Compound	Symmetry	Functional	Occupation n_3d per V atom	Normalized first moment of the occupied V 3d projected density of states about the VBM [eV]	Occupation n_4p per Br atom	Normalized first moment of the occupied Br 4p projected density of states about the VBM [eV]
VNaBr4	P-1	r2SCAN+U+rVV10	3.4	-1.86	5.5	-2.13